Simulation summary

(10-10)-oriented Sc$_6$MnSb$_2$ surface (#189), outermost layer Sc, subsurface Sb; r2SCAN; Δz of surface Sc (positive away from the slab center) -0.27 angstrom